Computed values

Within GGA-PBEsol, HfZrAg2Cu2Al2 (P-4m2) is found to have a formation energy of -0.23 eV per atom.
Within r²SCAN+SOC, InCu2Au3 (P-6m2, hexagonal) is found to have a volume of 16.4 Å³ per atom.
Within r²SCAN, Al4AgTi5 (P4/mmm, tetragonal) is found to have a volume of 16.2 Å³ per atom.
CuAu I (under uniaxial strain of +2% in the [100] direction, other dimensions fixed) was studied in PET-OMAD-S (machine-learned potential), where its lowest optical phonon at the zone centre (negative if imaginary) equals 137.7 cm⁻¹.
Within r²SCAN+SOC, Mo3N (R-3c) is found to have a formation energy of -0.21 eV per atom.
Within HSE, AuCd2AlS4 (I-42m) is found to have a formation energy of -0.72 eV per atom.
AuPdAgLa (Pmmm, orthorhombic) was studied in r²SCAN, where its formation energy equals -0.46 eV per atom.
SnMg2GeAs4 (I-4, tetragonal) was studied in r²SCAN, where its volume equals 26.1 Å³ per atom.